{"formula": "BaCuF2Cl2", "sg": "R-3m", "xc": "GGA-PBEsol", "remark": "doubtful", "N(E) within ~0.2 eV of EF [states/eV per atom]": 0.499, "spin polarisation in the vicinity of the Fermi level [%]": -96.43}
{"formula": "MoTiSi₄", "sg": "F222, No. 22", "xc": "LDA", "N(E) within ~0.2 eV of EF [states/eV per atom]": 0.366}
{"formula": "Mn2Co3Pd3", "sg": "P-4m2", "xc": "revTPSS", "N(E) within ~0.2 eV of EF [states/eV per atom]": 0.907, "spin polarisation in the vicinity of the Fermi level [%]": -51.97, "maximum local spin moment [Bohr magnetons]": 3.844}
{"formula": "NiCoCaSb₂", "sg": "I4̄m2, No. 119", "xc": "AM05", "N(E) within ~0.2 eV of EF [states/eV per atom]": 0.852, "spin polarisation in the vicinity of the Fermi level [%]": -27.54, "maximum local spin moment [Bohr magnetons]": 0.498}